Computed values

Ru [P6$_{3}$/mmc], (0001) cleavage through a layer of substitutional Te on Ru sites, Te coverage 3.95 atoms nm⁻² or 1 per 4 primitive 1×1 cells, no net cell charge, cleavage through a 2.13 Å interlayer gap by r2SCAN+rVV10 on r2SCAN geometries (remark: the same calculation in r2SCAN missed its lab check) → relaxed ΔW$_{sep}$ per Te atom (bulk-to-surface E$_{seg}$, negative if embrittling) -2.97 eV, relative change in relaxed cleavage energy compared with the pristine crystal -28.8 %